Relaxed structures from a DFT study of the reaction O-In(acac)2* + H2O → O-In(OH)(acac)* + Hacac (co-reactant's ligand exchange; following O-H* + In(acac)3 → O-In(acac)2* + Hacac; the grafted In is bonded to one O and one OH of the surface) on hydroxylated rutile SnO2(110), with 4.7 terminal OH and 4.7 bridging OH per nm²

They can include metastable forms and reference structures, such as a clean host or a free molecule. Learned potentials proposed many of the starting structures, and made any amorphous part.

A slab (C10H37InO112Sn48), relaxed in r2SCAN+rVV10 with the first 90 atoms held:
208
Lattice="11.7086 0 0 4.0184 10.9974 0 0 0 32.5" pbc="T T F"
H 0.828 0.143 6.004
H 3.453 1.976 6.006
H 6.062 3.806 6
H 8.692 5.643 6.003
H 11.317 7.475 6.007
H 13.927 9.304 6.001
O 2.922 1.295 6.444
O 5.537 3.125 6.444
O 8.164 4.962 6.444
O 10.786 6.794 6.445
O 13.402 8.622 6.445
O 4.319 10.459 6.444
H 6.565 1.755 6.693
H 9.187 3.588 6.692
H 11.807 5.422 6.694
H 2.718 7.256 6.695
H 5.341 9.089 6.694
H 7.963 10.921 6.693
O 7.095 1.01 7.107
O 9.716 2.843 7.107
O 12.337 4.676 7.109
O 3.249 6.51 7.108
O 5.871 8.343 7.108
O 8.492 10.176 7.108
O 9.669 0.12 8.24
O 12.29 1.953 8.241
O 3.202 3.786 8.242
O 5.824 5.619 8.24
O 8.445 7.452 8.241
O 11.066 9.284 8.242
Sn 2.659 1.777 8.392
Sn 5.279 3.61 8.392
Sn 7.901 5.443 8.391
Sn 10.522 7.275 8.392
Sn 13.143 9.109 8.392
Sn 4.056 10.942 8.392
Sn 8.5 1.793 8.464
Sn 11.122 3.626 8.466
Sn 2.034 5.459 8.466
Sn 4.655 7.292 8.465
Sn 7.277 9.125 8.466
Sn 9.898 10.958 8.466
O 4.719 1.633 8.638
O 7.339 3.466 8.635
O 9.961 5.299 8.638
O 12.582 7.132 8.639
O 3.494 8.965 8.635
O 6.116 10.798 8.637
O 7.262 0.776 9.745
O 9.883 2.609 9.745
O 12.504 4.442 9.746
O 3.417 6.274 9.745
O 6.038 8.107 9.745
O 8.659 9.94 9.746
O 11.658 0.071 10.449
O 2.571 1.904 10.45
O 5.192 3.738 10.449
O 7.813 5.571 10.449
O 10.434 7.403 10.45
O 13.055 9.236 10.45
Sn 1.314 0.911 11.747
O 5.114 1.058 11.712
Sn 3.936 2.744 11.747
O 7.735 2.891 11.712
Sn 6.556 4.577 11.747
O 10.356 4.724 11.713
Sn 9.178 6.41 11.747
O 12.977 6.557 11.713
Sn 11.799 8.243 11.747
O 3.89 8.39 11.713
Sn 14.42 10.076 11.748
O 6.511 10.223 11.714
Sn 7.173 0.905 11.802
Sn 9.794 2.737 11.802
Sn 12.415 4.57 11.802
Sn 3.328 6.403 11.802
Sn 5.949 8.236 11.802
Sn 8.57 10.069 11.803
O 9.226 0.759 11.857
O 11.847 2.592 11.857
O 2.76 4.425 11.858
O 5.381 6.258 11.858
O 8.002 8.091 11.858
O 10.623 9.924 11.857
O 2.657 1.782 13.054
O 5.278 3.615 13.054
O 7.899 5.448 13.054
O 10.52 7.281 13.055
O 13.141 9.114 13.055
O 4.054 10.947 13.054
O 7.121 0.977 13.848
O 9.741 2.811 13.847
O 12.364 4.644 13.846
O 3.28 6.471 13.847
O 5.901 8.304 13.847
O 8.525 10.139 13.848
O 9.642 0.167 15.036
O 12.262 1.997 15.039
O 5.797 5.664 15.046
O 8.416 7.494 15.045
Sn 11.695 0.018 15.102
Sn 2.604 1.85 15.105
Sn 5.228 3.685 15.1
O 3.174 3.829 15.054
Sn 7.85 5.516 15.102
Sn 10.471 7.351 15.096
Sn 7.243 9.176 15.149
Sn 13.096 9.188 15.104
O 11.041 9.331 15.056
Sn 5.845 0.015 15.158
O 4.664 1.699 15.191
Sn 8.466 1.845 15.154
O 7.287 3.532 15.193
Sn 11.085 3.676 15.151
O 9.908 5.364 15.19
Sn 13.708 5.513 15.151
O 12.531 7.201 15.193
Sn 4.622 7.345 15.152
O 3.445 9.027 15.18
O 6.066 10.86 15.186
O 12.451 4.519 16.44
O 7.209 0.859 16.454
O 9.828 2.685 16.454
O 3.369 6.351 16.452
O 5.982 8.19 16.454
O 8.602 10.011 16.451
O 11.614 0.13 17.148
O 10.378 7.476 17.149
O 2.511 1.954 17.166
O 5.142 3.813 17.157
O 7.756 5.645 17.162
O 13.034 9.319 17.161
O 5.058 1.116 18.239
O 12.926 6.614 18.244
O 7.692 2.961 18.297
O 10.298 4.79 18.261
O 3.847 8.443 18.303
O 6.47 10.275 18.328
Sn 3.897 2.786 18.425
Sn 6.521 4.624 18.442
Sn 9.144 6.459 18.434
Sn 11.775 8.293 18.405
Sn 1.262 0.949 18.464
Sn 7.118 0.983 18.513
Sn 9.754 2.803 18.515
Sn 12.362 4.644 18.489
Sn 3.28 6.467 18.507
Sn 5.891 8.315 18.507
Sn 8.532 10.131 18.504
Sn 14.406 10.141 18.476
O 11.828 2.65 18.633
O 10.608 9.963 18.642
O 9.183 0.807 18.674
O 2.729 4.46 18.651
O 5.358 6.301 18.683
O 7.972 8.127 18.665
O 2.696 1.748 19.809
O 5.301 3.57 19.794
O 7.926 5.415 19.808
O 10.555 7.254 19.786
O 13.165 9.041 19.785
O 4.079 10.93 19.764
H 3.249 1.02 20.211
H 5.831 2.812 20.195
H 8.45 4.675 20.226
H 11.087 6.506 20.189
H 13.688 8.283 20.188
O 12.084 5.109 20.448
O 6.776 1.422 20.461
O 9.568 3.322 20.467
O 2.952 6.883 20.46
O 5.705 8.635 20.522
O 8.374 10.652 20.452
H 6.134 0.771 20.791
H 11.474 4.449 20.816
H 2.317 6.24 20.81
H 9.245 2.58 20.995
H 5.554 7.822 21.023
H 7.864 10.023 20.987
In 4.614 10.2 21.697
H 11.538 9.761 21.768
O 14.234 10.427 22.154
O 0.565 1.284 22.274
H 13.096 4.001 22.387
O 6.57 10.289 22.584
C 13.424 9.624 22.716
C 11.986 10.05 22.725
H 7.901 0.137 22.795
O 4.409 8.439 22.909
C 1.382 1.962 22.967
H 3.845 5.819 23.021
H 9.15 10.627 22.963
C 12.714 3.392 23.213
H 11.629 3.493 23.224
C 3.122 0.222 23.257
C 3.349 7.852 23.312
C 13.769 8.387 23.278
C 2.601 1.491 23.482
H 11.425 9.574 23.528
H 12.969 7.789 23.692
C 8.489 10.857 23.802
C 3.562 6.47 23.854
H 3.195 2.18 24.066
H 1.433 3.769 24.142
H 2.672 6.07 24.334
H 4.91 0.657 24.398
H 8.404 9.948 24.401
H 4.397 6.477 24.556

A slab (C10H37InO112Sn48), relaxed in r2SCAN+rVV10 with the first 90 atoms held:
208
Lattice="11.7086 0 0 4.0184 10.9974 0 0 0 32.5" pbc="T T F"
H 0.828 0.143 6.004
H 3.453 1.976 6.006
H 6.062 3.806 6
H 8.692 5.643 6.003
H 11.317 7.475 6.007
H 13.927 9.304 6.001
O 2.922 1.295 6.444
O 5.537 3.125 6.444
O 8.164 4.962 6.444
O 10.786 6.794 6.445
O 13.402 8.622 6.445
O 4.319 10.459 6.444
H 6.565 1.755 6.693
H 9.187 3.588 6.692
H 11.807 5.422 6.694
H 2.718 7.256 6.695
H 5.341 9.089 6.694
H 7.963 10.921 6.693
O 7.095 1.01 7.107
O 9.716 2.843 7.107
O 12.337 4.676 7.109
O 3.249 6.51 7.108
O 5.871 8.343 7.108
O 8.492 10.176 7.108
O 9.669 0.12 8.24
O 12.29 1.953 8.241
O 3.202 3.786 8.242
O 5.824 5.619 8.24
O 8.445 7.452 8.241
O 11.066 9.284 8.242
Sn 2.659 1.777 8.392
Sn 5.279 3.61 8.392
Sn 7.901 5.443 8.391
Sn 10.522 7.275 8.392
Sn 13.143 9.109 8.392
Sn 4.056 10.942 8.392
Sn 8.5 1.793 8.464
Sn 11.122 3.626 8.466
Sn 2.034 5.459 8.466
Sn 4.655 7.292 8.465
Sn 7.277 9.125 8.466
Sn 9.898 10.958 8.466
O 4.719 1.633 8.638
O 7.339 3.466 8.635
O 9.961 5.299 8.638
O 12.582 7.132 8.639
O 3.494 8.965 8.635
O 6.116 10.798 8.637
O 7.262 0.776 9.745
O 9.883 2.609 9.745
O 12.504 4.442 9.746
O 3.417 6.274 9.745
O 6.038 8.107 9.745
O 8.659 9.94 9.746
O 11.658 0.071 10.449
O 2.571 1.904 10.45
O 5.192 3.738 10.449
O 7.813 5.571 10.449
O 10.434 7.403 10.45
O 13.055 9.236 10.45
Sn 1.314 0.911 11.747
O 5.114 1.058 11.712
Sn 3.936 2.744 11.747
O 7.735 2.891 11.712
Sn 6.556 4.577 11.747
O 10.356 4.724 11.713
Sn 9.178 6.41 11.747
O 12.977 6.557 11.713
Sn 11.799 8.243 11.747
O 3.89 8.39 11.713
Sn 14.42 10.076 11.748
O 6.511 10.223 11.714
Sn 7.173 0.905 11.802
Sn 9.794 2.737 11.802
Sn 12.415 4.57 11.802
Sn 3.328 6.403 11.802
Sn 5.949 8.236 11.802
Sn 8.57 10.069 11.803
O 9.226 0.759 11.857
O 11.847 2.592 11.857
O 2.76 4.425 11.858
O 5.381 6.258 11.858
O 8.002 8.091 11.858
O 10.623 9.924 11.857
O 2.657 1.782 13.054
O 5.278 3.615 13.054
O 7.899 5.448 13.054
O 10.52 7.281 13.055
O 13.141 9.114 13.055
O 4.054 10.947 13.054
O 7.121 0.977 13.848
O 9.741 2.811 13.847
O 12.364 4.644 13.846
O 3.28 6.471 13.847
O 5.901 8.304 13.847
O 8.525 10.139 13.848
O 9.642 0.167 15.036
O 12.262 1.997 15.039
O 5.797 5.664 15.046
O 8.417 7.494 15.045
Sn 11.696 0.018 15.102
Sn 2.604 1.849 15.105
Sn 5.228 3.685 15.1
O 3.174 3.829 15.054
Sn 7.85 5.516 15.101
Sn 10.471 7.351 15.096
Sn 7.243 9.176 15.148
Sn 13.097 9.188 15.104
O 11.041 9.331 15.055
Sn 5.845 0.015 15.158
O 4.664 1.699 15.191
Sn 8.467 1.845 15.154
O 7.287 3.532 15.193
Sn 11.085 3.676 15.151
O 9.908 5.364 15.19
Sn 13.708 5.513 15.151
O 12.531 7.2 15.193
Sn 4.622 7.345 15.152
O 3.445 9.027 15.18
O 6.066 10.86 15.185
O 12.451 4.519 16.441
O 7.21 0.859 16.454
O 9.828 2.685 16.454
O 3.369 6.351 16.452
O 5.982 8.19 16.453
O 8.602 10.011 16.451
O 11.615 0.131 17.148
O 10.379 7.476 17.149
O 2.51 1.954 17.166
O 5.142 3.813 17.157
O 7.756 5.645 17.161
O 13.035 9.319 17.161
O 5.058 1.116 18.238
O 12.926 6.614 18.245
O 7.692 2.961 18.297
O 10.298 4.789 18.261
O 3.848 8.443 18.303
O 6.471 10.275 18.328
Sn 3.897 2.786 18.424
Sn 6.521 4.624 18.442
Sn 9.144 6.459 18.434
Sn 11.775 8.293 18.405
Sn 1.262 0.948 18.465
Sn 7.119 0.983 18.512
Sn 9.754 2.803 18.515
Sn 12.363 4.644 18.489
Sn 3.28 6.467 18.507
Sn 5.892 8.315 18.507
Sn 8.532 10.131 18.504
Sn 14.407 10.141 18.476
O 11.828 2.65 18.634
O 10.608 9.963 18.642
O 9.183 0.807 18.674
O 2.73 4.46 18.651
O 5.359 6.301 18.682
O 7.973 8.127 18.665
O 2.696 1.748 19.809
O 5.301 3.57 19.794
O 7.926 5.414 19.807
O 10.556 7.254 19.786
O 13.166 9.042 19.784
O 4.08 10.928 19.765
H 3.25 1.02 20.211
H 5.831 2.813 20.195
H 8.451 4.674 20.225
H 11.087 6.506 20.19
H 13.688 8.284 20.188
O 12.085 5.109 20.448
O 6.776 1.421 20.461
O 9.565 3.322 20.467
O 2.953 6.884 20.46
O 5.707 8.635 20.521
O 8.376 10.654 20.452
H 6.131 0.772 20.788
H 11.475 4.449 20.817
H 2.318 6.241 20.811
H 9.236 2.582 20.993
H 5.56 7.822 21.024
H 7.869 10.025 20.99
H 11.577 9.839 21.738
In 4.616 10.196 21.698
O 14.239 10.413 22.163
O 0.566 1.279 22.273
H 13.094 3.995 22.387
O 6.574 10.288 22.585
C 13.432 9.603 22.723
C 11.994 10.027 22.733
H 7.908 0.104 22.908
O 4.421 8.43 22.91
C 1.38 1.957 22.971
H 3.863 5.805 23.01
H 9.168 10.699 22.958
C 12.71 3.388 23.214
H 11.625 3.488 23.22
C 3.122 0.219 23.262
C 3.365 7.837 23.311
C 13.782 8.366 23.28
C 2.597 1.487 23.491
H 11.409 9.479 23.469
H 12.985 7.763 23.692
C 3.585 6.453 23.847
C 8.492 10.859 23.802
H 3.187 2.176 24.078
H 1.425 3.766 24.142
H 2.699 6.05 24.332
H 8.427 9.913 24.342
H 4.886 0.633 24.448
H 4.425 6.46 24.543

A slab (C10H37InO112Sn48), relaxed in r2SCAN+rVV10 with the first 90 atoms held:
208
Lattice="11.7086 0 0 4.0184 10.9974 0 0 0 32.5" pbc="T T F"
H 0.828 0.143 6.004
H 3.453 1.976 6.006
H 6.062 3.806 6
H 8.692 5.643 6.003
H 11.317 7.475 6.007
H 13.927 9.304 6.001
O 2.922 1.295 6.444
O 5.537 3.125 6.444
O 8.164 4.962 6.444
O 10.786 6.794 6.445
O 13.402 8.622 6.445
O 4.319 10.459 6.444
H 6.565 1.755 6.693
H 9.187 3.588 6.692
H 11.807 5.422 6.694
H 2.718 7.256 6.695
H 5.341 9.089 6.694
H 7.963 10.921 6.693
O 7.095 1.01 7.107
O 9.716 2.843 7.107
O 12.337 4.676 7.109
O 3.249 6.51 7.108
O 5.871 8.343 7.108
O 8.492 10.176 7.108
O 9.669 0.12 8.24
O 12.29 1.953 8.241
O 3.202 3.786 8.242
O 5.824 5.619 8.24
O 8.445 7.452 8.241
O 11.066 9.284 8.242
Sn 2.659 1.777 8.392
Sn 5.279 3.61 8.392
Sn 7.901 5.443 8.391
Sn 10.522 7.275 8.392
Sn 13.143 9.109 8.392
Sn 4.056 10.942 8.392
Sn 8.5 1.793 8.464
Sn 11.122 3.626 8.466
Sn 2.034 5.459 8.466
Sn 4.655 7.292 8.465
Sn 7.277 9.125 8.466
Sn 9.898 10.958 8.466
O 4.719 1.633 8.638
O 7.339 3.466 8.635
O 9.961 5.299 8.638
O 12.582 7.132 8.639
O 3.494 8.965 8.635
O 6.116 10.798 8.637
O 7.262 0.776 9.745
O 9.883 2.609 9.745
O 12.504 4.442 9.746
O 3.417 6.274 9.745
O 6.038 8.107 9.745
O 8.659 9.94 9.746
O 11.658 0.071 10.449
O 2.571 1.904 10.45
O 5.192 3.738 10.449
O 7.813 5.571 10.449
O 10.434 7.403 10.45
O 13.055 9.236 10.45
Sn 1.314 0.911 11.747
O 5.114 1.058 11.712
Sn 3.936 2.744 11.747
O 7.735 2.891 11.712
Sn 6.556 4.577 11.747
O 10.356 4.724 11.713
Sn 9.178 6.41 11.747
O 12.977 6.557 11.713
Sn 11.799 8.243 11.747
O 3.89 8.39 11.713
Sn 14.42 10.076 11.748
O 6.511 10.223 11.714
Sn 7.173 0.905 11.802
Sn 9.794 2.737 11.802
Sn 12.415 4.57 11.802
Sn 3.328 6.403 11.802
Sn 5.949 8.236 11.802
Sn 8.57 10.069 11.803
O 9.226 0.759 11.857
O 11.847 2.592 11.857
O 2.76 4.425 11.858
O 5.381 6.258 11.858
O 8.002 8.091 11.858
O 10.623 9.924 11.857
O 2.657 1.782 13.054
O 5.278 3.615 13.054
O 7.899 5.448 13.054
O 10.52 7.281 13.055
O 13.141 9.114 13.055
O 4.054 10.947 13.054
O 7.121 0.977 13.848
O 9.74 2.811 13.847
O 12.364 4.644 13.845
O 3.279 6.471 13.847
O 5.901 8.304 13.847
O 8.525 10.139 13.848
O 9.642 0.167 15.036
O 12.261 1.998 15.039
O 5.797 5.664 15.046
O 8.416 7.494 15.046
Sn 11.695 0.018 15.102
Sn 2.604 1.85 15.105
Sn 5.228 3.685 15.1
O 3.174 3.829 15.054
Sn 7.85 5.516 15.102
Sn 10.471 7.351 15.096
Sn 7.243 9.176 15.149
Sn 13.096 9.188 15.104
O 11.041 9.331 15.056
Sn 5.845 0.015 15.159
O 4.664 1.699 15.192
Sn 8.466 1.845 15.154
O 7.286 3.532 15.193
Sn 11.085 3.676 15.151
O 9.908 5.364 15.19
Sn 13.708 5.514 15.151
O 12.531 7.201 15.193
Sn 4.622 7.345 15.152
O 3.445 9.027 15.181
O 6.066 10.86 15.186
O 12.45 4.519 16.44
O 7.209 0.859 16.454
O 9.828 2.685 16.454
O 3.369 6.351 16.452
O 5.982 8.19 16.454
O 8.602 10.012 16.451
O 11.614 0.131 17.148
O 10.378 7.477 17.15
O 2.51 1.954 17.166
O 5.142 3.813 17.157
O 7.756 5.645 17.162
O 13.034 9.319 17.161
O 5.058 1.117 18.238
O 12.926 6.615 18.244
O 7.692 2.961 18.297
O 10.298 4.79 18.262
O 3.847 8.444 18.303
O 6.47 10.275 18.328
Sn 3.896 2.786 18.424
Sn 6.521 4.624 18.442
Sn 9.144 6.46 18.435
Sn 11.775 8.293 18.406
Sn 1.261 0.949 18.465
Sn 7.118 0.983 18.512
Sn 9.754 2.803 18.515
Sn 12.362 4.644 18.49
Sn 3.28 6.467 18.507
Sn 5.891 8.315 18.508
Sn 8.532 10.132 18.505
Sn 14.406 10.141 18.475
O 11.828 2.65 18.634
O 10.608 9.963 18.643
O 9.182 0.807 18.674
O 2.729 4.46 18.651
O 5.359 6.302 18.683
O 7.973 8.127 18.666
O 2.695 1.748 19.809
O 5.3 3.57 19.793
O 7.925 5.415 19.808
O 10.556 7.253 19.786
O 13.166 9.041 19.783
O 4.077 10.929 19.764
H 3.25 1.02 20.211
H 5.831 2.812 20.195
H 8.449 4.674 20.226
H 11.087 6.505 20.19
H 13.688 8.284 20.187
O 12.086 5.109 20.449
O 6.774 1.423 20.46
O 9.566 3.322 20.468
O 2.954 6.883 20.459
O 5.707 8.64 20.522
O 8.375 10.655 20.453
H 6.131 0.773 20.789
H 11.478 4.448 20.818
H 2.32 6.239 20.811
H 9.241 2.58 20.995
H 5.564 7.827 21.027
H 7.863 10.03 20.99
H 11.571 9.843 21.731
In 4.608 10.2 21.699
O 14.231 10.413 22.165
O 0.541 1.287 22.269
H 13.079 4.023 22.441
O 6.564 10.311 22.582
C 13.424 9.599 22.719
C 11.985 10.021 22.729
H 7.898 0.095 22.913
O 4.417 8.434 22.909
C 1.345 1.969 22.972
H 3.91 5.816 22.997
H 9.139 10.677 22.967
C 12.656 3.393 23.23
H 11.572 3.488 23.187
C 3.103 0.247 23.26
C 3.36 7.834 23.301
C 13.776 8.359 23.268
C 2.566 1.509 23.49
H 11.398 9.465 23.458
H 12.979 7.751 23.674
C 3.584 6.448 23.828
C 8.474 10.896 23.806
H 3.149 2.202 24.081
H 13.033 3.748 24.188
H 2.686 6.021 24.27
H 4.883 0.699 24.406
H 8.398 9.984 24.401
H 4.392 6.46 24.56

A slab (C10H37InO112Sn48), relaxed in r2SCAN+rVV10 with the first 90 atoms held:
208
Lattice="11.7086 0 0 4.0184 10.9974 0 0 0 32.5" pbc="T T F"
H 0.828 0.143 6.003
H 3.453 1.976 6.006
H 6.062 3.806 6
H 8.692 5.643 6.003
H 11.317 7.475 6.007
H 13.927 9.304 6.001
O 2.922 1.295 6.444
O 5.537 3.125 6.444
O 8.164 4.962 6.444
O 10.786 6.794 6.445
O 13.402 8.622 6.445
O 4.319 10.459 6.444
H 6.565 1.755 6.693
H 9.187 3.588 6.692
H 11.807 5.422 6.694
H 2.718 7.256 6.695
H 5.341 9.089 6.694
H 7.963 10.921 6.693
O 7.095 1.01 7.107
O 9.716 2.843 7.107
O 12.337 4.676 7.109
O 3.249 6.51 7.108
O 5.871 8.343 7.108
O 8.492 10.176 7.108
O 9.669 0.12 8.24
O 12.29 1.953 8.241
O 3.202 3.786 8.242
O 5.824 5.618 8.24
O 8.445 7.452 8.241
O 11.066 9.284 8.242
Sn 2.659 1.777 8.392
Sn 5.279 3.61 8.392
Sn 7.901 5.443 8.391
Sn 10.522 7.275 8.392
Sn 13.143 9.109 8.392
Sn 4.056 10.942 8.392
Sn 8.5 1.793 8.464
Sn 11.122 3.626 8.466
Sn 2.034 5.459 8.466
Sn 4.655 7.292 8.465
Sn 7.277 9.125 8.466
Sn 9.898 10.958 8.466
O 4.719 1.633 8.638
O 7.339 3.466 8.635
O 9.961 5.299 8.638
O 12.582 7.132 8.638
O 3.494 8.965 8.635
O 6.116 10.798 8.637
O 7.262 0.776 9.745
O 9.883 2.609 9.745
O 12.504 4.442 9.746
O 3.417 6.274 9.746
O 6.038 8.107 9.745
O 8.659 9.94 9.746
O 11.658 0.071 10.449
O 5.192 3.738 10.449
O 7.813 5.57 10.449
O 2.571 1.904 10.45
O 10.434 7.403 10.45
O 13.056 9.236 10.45
Sn 1.314 0.911 11.747
O 5.114 1.058 11.712
Sn 3.936 2.744 11.747
O 7.735 2.891 11.712
Sn 6.556 4.577 11.747
O 10.356 4.724 11.713
Sn 9.178 6.41 11.747
O 12.977 6.557 11.713
Sn 11.799 8.243 11.747
O 3.89 8.39 11.713
Sn 14.42 10.076 11.748
O 6.511 10.223 11.714
Sn 7.173 0.904 11.802
Sn 9.794 2.737 11.802
Sn 12.415 4.57 11.802
Sn 3.328 6.403 11.802
Sn 5.949 8.236 11.802
Sn 8.57 10.069 11.802
O 9.226 0.759 11.857
O 11.847 2.592 11.857
O 2.76 4.425 11.858
O 5.381 6.258 11.858
O 8.002 8.091 11.858
O 10.623 9.924 11.857
O 2.657 1.782 13.054
O 5.278 3.615 13.054
O 7.899 5.448 13.054
O 10.52 7.28 13.054
O 13.141 9.114 13.054
O 4.054 10.947 13.054
O 7.122 0.971 13.844
O 9.748 2.808 13.843
O 12.373 4.64 13.848
O 5.901 8.294 13.849
O 8.526 10.133 13.847
O 3.286 6.466 13.853
O 12.263 1.998 15.044
Sn 11.7 0.016 15.1
O 9.646 0.163 15.052
Sn 2.604 1.844 15.105
Sn 8.47 1.844 15.146
Sn 5.23 3.682 15.093
O 3.173 3.824 15.065
Sn 7.856 5.514 15.097
O 5.8 5.665 15.059
Sn 10.474 7.349 15.101
O 8.42 7.494 15.055
Sn 7.239 9.172 15.146
Sn 13.097 9.181 15.105
O 11.04 9.327 15.06
Sn 5.842 0.01 15.158
O 4.664 1.695 15.184
O 7.289 3.53 15.18
Sn 11.093 3.681 15.152
O 9.914 5.364 15.176
Sn 13.713 5.511 15.158
O 12.532 7.196 15.19
Sn 4.622 7.343 15.169
O 3.446 9.026 15.18
O 6.066 10.857 15.171
O 7.211 0.855 16.437
O 9.831 2.695 16.44
O 12.444 4.54 16.459
O 3.352 6.363 16.466
O 5.971 8.222 16.466
O 8.582 10.017 16.454
O 5.148 3.799 17.142
O 7.791 5.629 17.149
O 11.648 0.109 17.15
O 2.508 1.915 17.166
O 10.404 7.453 17.163
O 13.045 9.274 17.16
O 5.071 1.11 18.228
O 7.687 2.952 18.265
O 10.309 4.785 18.28
Sn 3.905 2.769 18.396
Sn 6.535 4.614 18.415
Sn 9.148 6.454 18.439
O 12.958 6.62 18.379
Sn 11.782 8.286 18.437
O 3.836 8.43 18.36
Sn 14.405 10.143 18.445
O 6.467 10.261 18.429
Sn 1.256 0.939 18.493
Sn 7.132 0.965 18.491
Sn 9.75 2.808 18.496
Sn 12.373 4.634 18.521
Sn 3.305 6.444 18.533
Sn 5.894 8.3 18.532
Sn 8.54 10.126 18.51
O 9.197 0.823 18.595
O 11.823 2.637 18.647
O 2.731 4.431 18.626
O 5.402 6.293 18.566
O 10.602 9.952 18.589
O 7.974 8.123 18.683
O 13.076 9.229 19.743
O 2.706 1.76 19.797
O 5.305 3.564 19.777
O 7.928 5.4 19.797
O 10.553 7.238 19.805
O 4.038 10.927 19.791
H 3.24 1.029 20.211
H 5.846 2.813 20.169
H 8.451 4.652 20.205
H 11.07 6.479 20.203
O 6.843 1.422 20.443
O 8.486 10.675 20.45
O 9.485 3.248 20.464
O 12.056 5.031 20.483
O 3.389 6.588 20.53
O 5.582 8.434 20.589
H 13.453 8.998 20.644
H 6.23 0.758 20.803
H 11.463 4.348 20.831
H 5.046 7.638 20.796
H 8.954 2.545 20.868
H 3.174 5.731 20.915
H 7.951 10.123 21.032
In 4.532 10.032 21.675
H 12.672 6.81 21.868
O 14.343 9 21.933
H 4.177 2.132 22.041
O 2.288 0.114 22.125
H 11.917 8.341 22.33
O 11.183 0.647 22.647
C 12.62 7.572 22.654
C 2.4 1.216 22.769
H 10.246 3.206 22.788
C 13.984 8.155 22.833
C 3.807 1.696 22.974
C 11.684 1.701 23.148
H 4.454 0.852 23.214
C 1.346 1.992 23.25
O 5.057 8.965 23.473
H 12.254 7.098 23.563
C 10.692 2.707 23.653
H 1.611 2.918 23.74
H 3.87 2.455 23.752
C 3.062 7.746 23.905
H 9.887 2.193 24.18
C 4.383 8.142 24.161
H 11.148 3.456 24.297
H 2.617 7.038 24.59
H 5.977 7.005 24.977
C 5.106 7.555 25.34
H 4.48 6.893 25.932
H 5.482 8.366 25.967
